{"formula": "FePt4", "sg": "I4/m", "xc": "r2SCAN", "volumetric mass density [g/cm³]": 18.71, "ΔE vs. competing phases [meV atom⁻¹]": 66, "cohesive energy [eV per atom]": 5.67, "D(EF) [per eV per atom]": 0.99}
{"formula": "CeMnGe", "sg": "P4/nmm", "xc": "r2SCAN", "volumetric mass density [g/cm³]": 6.77, "ΔE vs. competing phases [meV atom⁻¹]": -33, "cohesive energy [eV per atom]": 4.34, "D(EF) [per eV per atom]": 0.32}
{"formula": "Sr2Bi", "sg": "I4/mmm", "measured": "density 5.75 g/cm³ (La2Sb type, X-ray diffraction)", "xc": "r2SCAN", "volumetric mass density [g/cm³]": 5.38, "ΔE vs. competing phases [meV atom⁻¹]": 24, "cohesive energy [eV per atom]": 2.90, "D(EF) [per eV per atom]": 0.30}
{"formula": "CsLuF4", "sg": "Pmma", "xc": "r2SCAN", "volumetric mass density [g/cm³]": 5.79, "cohesive energy [eV per atom]": 5.35}
{"formula": "Fe2AlB2", "sg": "P4/mbm", "xc": "r2SCAN", "volumetric mass density [g/cm³]": 6.05, "ΔE vs. competing phases [meV atom⁻¹]": 23, "cohesive energy [eV per atom]": 5.36, "D(EF) [per eV per atom]": 0.10}
{"formula": "Ti2ReSi", "sg": "Fm-3m", "xc": "r2SCAN", "volumetric mass density [g/cm³]": 8.83, "ΔE vs. competing phases [meV atom⁻¹]": 240, "cohesive energy [eV per atom]": 5.86, "D(EF) [per eV per atom]": 0.94}
{"formula": "pyrochlore Y2Pt2O7", "xc": "r2SCAN+rVV10", "volumetric mass density [g/cm³]": 8.60, "ΔE vs. competing phases [meV atom⁻¹]": -123, "cohesive energy [eV per atom]": 5.98}
{"formula": "CoNi3H4", "sg": "Pm-3m", "xc": "r2SCAN", "volumetric mass density [g/cm³]": 7.77, "ΔE vs. competing phases [meV atom⁻¹]": 62, "cohesive energy [eV per atom]": 3.46, "D(EF) [per eV per atom]": 0.49}
{"formula": "Rb4P3", "sg": "Cmcm", "xc": "r2SCAN+rVV10", "volumetric mass density [g/cm³]": 3.15, "ΔE vs. competing phases [meV atom⁻¹]": 2, "cohesive energy [eV per atom]": 2.50}
{"formula": "CdSb2O4", "sg": "P42/mbc", "xc": "r2SCAN", "volumetric mass density [g/cm³]": 5.58, "ΔE vs. competing phases [meV atom⁻¹]": 9, "cohesive energy [eV per atom]": 3.88}
{"formula": "GaCrS3", "sg": "P31c", "xc": "r2SCAN+rVV10", "volumetric mass density [g/cm³]": 3.64, "ΔE vs. competing phases [meV atom⁻¹]": 31, "cohesive energy [eV per atom]": 4.12}
{"formula": "Pt2NiAl", "sg": "P4/mmm", "xc": "r2SCAN", "volumetric mass density [g/cm³]": 14.61, "ΔE vs. competing phases [meV atom⁻¹]": -30, "cohesive energy [eV per atom]": 5.60, "D(EF) [per eV per atom]": 0.42}
{"formula": "CsNb3O6", "sg": "Cm", "xc": "r2SCAN+rVV10", "volumetric mass density [g/cm³]": 4.85, "ΔE vs. competing phases [meV atom⁻¹]": 136, "cohesive energy [eV per atom]": 6.39}
{"formula": "Pd3Be16Zn5H", "sg": "R3m", "case": "no spin", "xc": "r2SCAN", "volumetric mass density [g/cm³]": 5.51, "cohesive energy [eV per atom]": 3.48, "D(EF) [per eV per atom]": 0.169}
{"formula": "CsNi20N4", "sg": "P4/mmm", "xc": "r2SCAN", "volumetric mass density [g/cm³]": 6.93, "ΔE vs. competing phases [meV atom⁻¹]": 83, "cohesive energy [eV per atom]": 4.46, "D(EF) [per eV per atom]": 0.73}
{"formula": "Ni2Pt4AgAu3", "sg": "C2/m", "xc": "r2SCAN+rVV10", "volumetric mass density [g/cm³]": 17.65, "ΔE vs. competing phases [meV atom⁻¹]": 32, "cohesive energy [eV per atom]": 4.96, "D(EF) [per eV per atom]": 0.47}
{"formula": "Sc2WAl3", "sg": "P4332", "xc": "r2SCAN", "volumetric mass density [g/cm³]": 5.42, "ΔE vs. competing phases [meV atom⁻¹]": 151, "cohesive energy [eV per atom]": 4.74, "D(EF) [per eV per atom]": 1.01}
{"formula": "HfPd5Te2", "sg": "I4/mmm", "xc": "r2SCAN", "volumetric mass density [g/cm³]": 9.87, "cohesive energy [eV per atom]": 4.58, "D(EF) [per eV per atom]": 0.341}
{"formula": "CuGe2O5", "sg": "P21/m", "xc": "r2SCAN+U+rVV10", "volumetric mass density [g/cm³]": 4.86}
{"formula": "RaHfS3", "sg": "P63/mmc", "xc": "r2SCAN+rVV10", "volumetric mass density [g/cm³]": 6.45, "ΔE vs. competing phases [meV atom⁻¹]": 37, "cohesive energy [eV per atom]": 5.62}
{"formula": "TaPt3", "sg": "P21/m", "xc": "r2SCAN", "volumetric mass density [g/cm³]": 20.40, "ΔE vs. competing phases [meV atom⁻¹]": -78, "cohesive energy [eV per atom]": 7.02, "D(EF) [per eV per atom]": 0.32}
{"formula": "Th3Pd2Ge4", "sg": "C2/m", "xc": "r2SCAN", "volumetric mass density [g/cm³]": 10.06, "ΔE vs. competing phases [meV atom⁻¹]": -33, "cohesive energy [eV per atom]": 5.53, "D(EF) [per eV per atom]": 0.38}
{"formula": "BiAsTe3", "sg": "P21/m", "xc": "r2SCAN+rVV10", "volumetric mass density [g/cm³]": 6.72, "ΔE vs. competing phases [meV atom⁻¹]": 56, "cohesive energy [eV per atom]": 2.69}
{"formula": "Ta7TeS13", "sg": "R3", "xc": "r2SCAN+rVV10", "volumetric mass density [g/cm³]": 7.02, "ΔE vs. competing phases [meV atom⁻¹]": 40, "cohesive energy [eV per atom]": 5.95, "D(EF) [per eV per atom]": 0.55}
{"formula": "TaSe3", "sg": "P21/m", "xc": "r2SCAN+D4", "volumetric mass density [g/cm³]": 7.85, "ΔE vs. competing phases [meV atom⁻¹]": -43, "D(EF) [per eV per atom]": 0.15}
{"formula": "LaIrGa", "sg": "Pnma", "xc": "r2SCAN", "volumetric mass density [g/cm³]": 10.65, "ΔE vs. competing phases [meV atom⁻¹]": -10, "cohesive energy [eV per atom]": 5.48, "D(EF) [per eV per atom]": 0.63}
{"formula": "Ti3Au4C2", "sg": "R-3m", "xc": "r2SCAN", "volumetric mass density [g/cm³]": 12.21, "cohesive energy [eV per atom]": 5.37, "D(EF) [per eV per atom]": 0.323}
{"formula": "CoGaAl2O6", "sg": "P2/c", "xc": "r2SCAN", "volumetric mass density [g/cm³]": 5.27, "ΔE vs. competing phases [meV atom⁻¹]": 24, "cohesive energy [eV per atom]": 5.66}
{"formula": "NaPtGa2", "sg": "R-3m", "xc": "r2SCAN+rVV10", "volumetric mass density [g/cm³]": 7.95, "ΔE vs. competing phases [meV atom⁻¹]": 25, "cohesive energy [eV per atom]": 3.81, "D(EF) [per eV per atom]": 0.27}
{"formula": "MgNi4O5", "sg": "P63/mmc", "xc": "r2SCAN+U", "volumetric mass density [g/cm³]": 6.12, "ΔE vs. competing phases [meV atom⁻¹]": 26}
{"formula": "CaY2V2Si3O12", "sg": "I41/acd", "xc": "r2SCAN", "volumetric mass density [g/cm³]": 4.42, "ΔE vs. competing phases [meV atom⁻¹]": 6, "cohesive energy [eV per atom]": 6.59}
{"formula": "NiCu2In4Sn2", "sg": "P-3m1", "xc": "PBEsol", "volumetric mass density [g/cm³]": 8.04, "ΔE vs. competing phases [meV atom⁻¹]": 7, "D(EF) [per eV per atom]": 0.38}